First-principles data

tetragonal strontium nickel niobium oxide (Sr2NiNbO6) (#140) by r2SCAN -> ΔEf -2.69 eV atom⁻¹
monoclinic MgSiO4H2 (#14) by HSE06+D3 -> ΔEf -2.17 eV atom⁻¹
tetragonal copper indium chloride (CuInCl4) (#112) by r2SCAN -> ΔEf -1.07 eV atom⁻¹
orthorhombic cesium lithium zinc sulfide (CsLiZnS2) (#16) by r2SCAN+rVV10 -> ΔEf -1.36 eV atom⁻¹
hexagonal titanium cadmium carbide (Ti2Cd3C) (#194) by r2SCAN -> ΔEf -0.45 eV atom⁻¹
CsZr2Se4 (P2/m), no spin by PBE -> ΔEf -1.43 eV atom⁻¹
triclinic Fe2Li5Si2O9 (#2) by r2SCAN+U -> ΔEf -2.37 eV atom⁻¹
hexagonal rhodium palladium indium silicide (Rh3Pd3In2Si) (#189) by r2SCAN -> ΔEf -0.49 eV atom⁻¹
tetragonal iron rhenium oxide (Fe2ReO6) (#136) by r2SCAN+rVV10 -> ΔEf -1.71 eV atom⁻¹
trigonal bismuth copper sulfide (BiCuS2) (#164) by r2SCAN -> ΔEf -0.30 eV atom⁻¹ [experimental value: BiCuS2 (Pnma): formation enthalpy = -138.2 kJ/mol, or -0.3581 eV/atom (298 K, EMF)]
BaAuSn2Ge (I4mm) by PBE -> ΔEf -0.50 eV atom⁻¹
hexagonal lutetium rhodium boride (LuRh2B) (#180) by r2SCAN -> ΔEf -0.78 eV atom⁻¹
tetragonal potassium neptunium oxide (K2NpO4) (#139) by PBE -> ΔEf -2.48 eV atom⁻¹ [experimental value: K2NpO4 (phase not stated): formation enthalpy = -1784.3 kJ/mol (298.15 K)]
hexagonal Sc-Mn-Bi compound Sc6MnBi2 (#189) by r2SCAN -> ΔEf -0.50 eV atom⁻¹
orthorhombic barium cobalt oxide (BaCo2O4) (#19) by r2SCAN+U -> ΔEf -1.73 eV atom⁻¹
hexagonal rubidium scandium chloride (RbScCl3) (#194) by r2SCAN -> ΔEf -2.25 eV atom⁻¹
monoclinic aluminum orthotantalate (#12) by PBE -> ΔEf -2.92 eV atom⁻¹
triclinic AlSb2Se2Br5 (#2) by r2SCAN+D4 -> ΔEf -0.77 eV atom⁻¹
triclinic lithium tantalum tungsten boride (LiTaW3B5) (#2) by PBE -> ΔEf -0.42 eV atom⁻¹
cubic Sc-Ti-Nb compound ScTi2Nb (#225) by PBE -> ΔEf 0.14 eV atom⁻¹
tetragonal cesium indium selenide (CsInSe2) (#119) by r2SCAN+rVV10 -> ΔEf -1.11 eV atom⁻¹
tetragonal magnesium cadmium zinc sulfide (Mg2CdZn2S5) (#119) by r2SCANh -> ΔEf -1.24 eV atom⁻¹
La8Ir3Si3 (R3) by PBE -> ΔEf -0.62 eV atom⁻¹
orthorhombic strontium calcium orthosilicate (#62) by r2SCAN -> ΔEf -3.30 eV atom⁻¹
rhombohedral mercury zinc fluoride (Hg2ZnF6) (#148) by HSE06 -> ΔEf -1.75 eV atom⁻¹
hexagonal lithium scandium silicide (LiScSi) (#189) by r2SCAN -> ΔEf -0.60 eV atom⁻¹
RbMn2S2 (I4/mmm) by PBE -> ΔEf -0.76 eV atom⁻¹
Sr6Sn2OF (Fm-3m) by r2SCAN -> ΔEf -1.60 eV atom⁻¹
tetragonal Li2ICl (#115) by r2SCAN+rVV10 -> ΔEf -1.71 eV atom⁻¹
monoclinic Ta-V-Ru compound Ta2VRu3 (#10) by PBE -> ΔEf -0.28 eV atom⁻¹
CsVBr3 (Pm-3m) by r2SCAN+rVV10 -> ΔEf -1.58 eV atom⁻¹
orthorhombic cesium cobalt sulfide (Cs2Co3S4) (#72) by r2SCAN+rVV10 -> ΔEf -0.86 eV atom⁻¹